DFT results

| Formula | Theory | Remark | Dielectric constant κ (static) |
|---|---|---|---|
| Ta₂O₅–SiO₂–TeO₂ glass (47.1 mol% Ta₂O₅, 27.9 mol% SiO₂, 25 mol% TeO₂) | r2SCAN | a learned potential made the glass | 13.694 |